Simulation summary

compound; symmetry; functional; remark; ΔH_mix relative to PdAg5 (Cmmm) and PtAg5 (Cmmm) [meV/atom]
PdPtAg10; C2/m; WC; doubtful: it includes the strain energy of another functional's geometry; -1.865